{"compound": "first transition state in the aqueous cleavage of the Si-O bond of Si(OH)2-O in the ring Si(OH)2O(SiH2O)4 (a cluster model of SiO2) by H3PO4 with H3O⁺", "system": "3 further explicit waters, etchant at 1 mol/L, its parts already together, associative path; at this point: Si-O forms", "method": "ωB97M-V/SMD//B3LYP-D4", "Wiberg bond order (WBO) of the silicon–oxygen bond to the leaving group": 0.63, "charge of the central Si in Knizia's intrinsic atomic orbital scheme [e]": 1.90, "IAO charge on the leaving O [e]": -1.01, "WBI of the forming Si–O bond": 0.20}
{"compound": "first intermediate in the aqueous cleavage of the Si-O bond of Si(CH3)(OH)2-OSi(OH)3 (a cluster model of a low-k organosilicate) by HF2⁻", "system": "3 further explicit waters, etchant at 1 mol/L, associative path; at this point: adduct", "method": "ωB97M-V/SMD//B3LYP-D4", "Wiberg bond order (WBO) of the silicon–oxygen bond to the leaving group": 0.43, "Wiberg bond index of the newly formed Si–F bond": 0.47}
{"compound": "first intermediate in the aqueous cleavage of the Si-O bond of SiF3-OAl(OH)3⁻ (a cluster model of a silicate of Al) by HF2⁻", "system": "3 further explicit waters, etchant at 1 mol/L, associative path; at this point: adduct", "method": "ωB97M-V/SMD//B3LYP-D4", "remark": "continuum solvation is poor at so high a charge", "Wiberg bond order (WBO) of the silicon–oxygen bond to the leaving group": 0.79, "charge of the central Si in Knizia's intrinsic atomic orbital scheme [e]": 2.02, "IAO charge on the leaving O [e]": -1.08}
{"compound": "fourth transition state in the aqueous cleavage of the Si-O bond of Si(OH)3-OB(OH)2 (a cluster model of borosilicate glass) by HF with H3PO4", "system": "3 further explicit waters, etchant at 1 mol/L, its parts already together, associative path; at this point: Si-O breaks", "method": "ωB97M-V/SMD//B3LYP-D4", "Wiberg bond order (WBO) of the silicon–oxygen bond to the leaving group": 0.24, "charge of the central Si in Knizia's intrinsic atomic orbital scheme [e]": 1.97, "IAO charge on the leaving O [e]": -0.72}
{"compound": "first transition state in the aqueous cleavage of the Si-O bond of Si-OH at a corner of the cage Si4O6, whose other corners bear H (a cluster model of SiO2) by acid hydrolysis with H3O⁺", "system": "3 further explicit waters, etchant at 1 mol/L, associative path; at this point: Si-O forms", "method": "ωB97M-V/SMD//B3LYP-D4", "Wiberg bond order (WBO) of the silicon–oxygen bond to the leaving group": 0.82, "charge of the central Si in Knizia's intrinsic atomic orbital scheme [e]": 1.91, "IAO charge on the leaving O [e]": -0.88, "WBI of the forming Si–O bond": 0.14}
{"compound": "the first transition state in the aqueous cleavage of the Si-O bond of Si(CH3)(OH)2-OSi(OH)3 (a cluster model of a low-k organosilicate) by F⁻ with NH4⁺", "system": "3 further explicit waters, etchant at 1 mol/L, its parts already together, associative path; at this point: Si-F forms", "method": "ωB97M-V/SMD//B3LYP-D4", "Wiberg bond order (WBO) of the silicon–oxygen bond to the leaving group": 0.64, "charge of the central Si in Knizia's intrinsic atomic orbital scheme [e]": 1.81, "IAO charge on the leaving O [e]": -1.03, "WBI of the forming Si–F bond": 0.23}
{"compound": "first intermediate in the aqueous cleavage of the Si-O bond of SiF3-OAl(OH)2(H2O) (a cluster model of a silicate of Al) by HF with H3O⁺", "system": "3 further explicit waters, etchant at 1 mol/L, its parts already together, associative path; at this point: adduct", "method": "ωB97M-V/SMD//B3LYP-D4", "Wiberg bond order (WBO) of the silicon–oxygen bond to the leaving group": 0.81, "charge of the central Si in Knizia's intrinsic atomic orbital scheme [e]": 2.02, "IAO charge on the leaving O [e]": -1.08}
{"compound": "third transition state in the aqueous cleavage of the Si-O bond of Si(OH)3-OGe(OH)3 (a cluster model of SiGe's oxide) by HF2⁻ with NH4⁺", "system": "3 further explicit waters, etchant at 1 mol/L, its parts already together, associative path; at this point: Si-O breaks", "method": "ωB97M-V/SMD//B3LYP-D4", "Wiberg bond order (WBO) of the silicon–oxygen bond to the leaving group": 0.23, "charge of the central Si in Knizia's intrinsic atomic orbital scheme [e]": 1.94, "IAO charge on the leaving O [e]": -0.83}
{"compound": "intermediate 3 for the water-mediated scission of the Si–O bond in SiF3–OSi(OH)3 (model cluster for SiO2) in aqueous solution", "system": "2 further explicit waters, in pure water, associative path; at this point: adduct", "method": "ωB97M-V/SMD//B3LYP-D4", "Wiberg bond order (WBO) of the silicon–oxygen bond to the leaving group": 0.41, "charge of the central Si in Knizia's intrinsic atomic orbital scheme [e]": 2.04, "IAO charge on the leaving O [e]": -0.87}
{"compound": "transition state in the aqueous cleavage of the Si-O bond of Si(CH2CH2CF3)(CH3)2-OSiH3 (a cluster model of a silylated oxide or low-k film) by H3PO4", "system": "3 further explicit waters, etchant at 1 mol/L, direct path with no adduct; at this point: Si-O forms, Si-O breaks and 3 H transfers", "method": "ωB97M-V/SMD//B3LYP-D4", "Wiberg bond order (WBO) of the silicon–oxygen bond to the leaving group": 0.42, "charge of the central Si in Knizia's intrinsic atomic orbital scheme [e]": 1.49, "IAO charge on the leaving O [e]": -0.93, "WBI of the forming Si–O bond": 0.29}
{"compound": "the second transition state in the aqueous cleavage of the Si-O bond of SiF3-OSi(OH)3 (a cluster model of SiO2) by acid hydrolysis with H3O⁺", "system": "6 further explicit waters, etchant at 1 mol/L, associative path; at this point: H transfer", "method": "ωB97M-V/SMD//B3LYP-D4", "Wiberg bond order (WBO) of the silicon–oxygen bond to the leaving group": 0.41, "charge of the central Si in Knizia's intrinsic atomic orbital scheme [e]": 2.02, "IAO charge on the leaving O [e]": -0.91}
{"compound": "first transition state in the aqueous cleavage of the Si-O bond of Si(OH)3-OAs(OH)2 (a cluster model of arsenic-doped oxide) by two HF", "system": "3 further explicit waters, etchant at 1 mol/L, its parts already together, associative path; at this point: Si-F forms", "method": "ωB97M-V/SMD//B3LYP-D4", "Wiberg bond order (WBO) of the silicon–oxygen bond to the leaving group": 0.66, "charge of the central Si in Knizia's intrinsic atomic orbital scheme [e]": 1.90, "IAO charge on the leaving O [e]": -0.96, "WBI of the forming Si–F bond": 0.22}
{"compound": "intermediate in the aqueous cleavage of the Si-O bond of Si(OH)3-OC(O)CH3 (a cluster model of deposited SiO2) by OH⁻", "system": "3 further explicit waters, etchant at 1 mol/L, associative path; at this point: adduct", "method": "ωB97M-V/SMD//B3LYP-D4", "Wiberg bond order (WBO) of the silicon–oxygen bond to the leaving group": 0.38, "charge of the central Si in Knizia's intrinsic atomic orbital scheme [e]": 1.87, "IAO charge on the leaving O [e]": -0.65}
{"compound": "the first intermediate in the aqueous cleavage of the Si-O bond of SiF3-OTi(OH)3 (a cluster model of a silicate of Ti) by HF", "system": "3 further explicit waters, etchant at 1 mol/L, associative path; at this point: adduct", "method": "ωB97M-V/SMD//B3LYP-D4", "Wiberg bond order (WBO) of the silicon–oxygen bond to the leaving group": 0.70, "charge of the central Si in Knizia's intrinsic atomic orbital scheme [e]": 2.04, "IAO charge on the leaving O [e]": -0.85}
{"compound": "second transition state in the aqueous cleavage of the Si-O bond of Si(NH2)(OH)2-OSiH3 (a cluster model of silicon oxynitride) by HF with HCl", "system": "3 further explicit waters, etchant at 1 mol/L, its parts already together, associative path; at this point: H transfer", "method": "ωB97M-V/SMD//B3LYP-D4", "Wiberg bond order (WBO) of the silicon–oxygen bond to the leaving group": 0.47, "charge of the central Si in Knizia's intrinsic atomic orbital scheme [e]": 1.91, "IAO charge on the leaving O [e]": -0.90}
{"compound": "first transition state in the aqueous cleavage of the Si-O bond of Si(OH)F2-OH by H2F3⁻", "system": "3 further explicit waters, etchant at 1 mol/L, associative path; at this point: Si-F forms and H transfer", "method": "ωB97M-V/SMD//B3LYP-D4", "Wiberg bond order (WBO) of the silicon–oxygen bond to the leaving group": 0.77, "charge of the central Si in Knizia's intrinsic atomic orbital scheme [e]": 2.04, "IAO charge on the leaving O [e]": -0.93, "WBI of the forming Si–F bond": 0.10}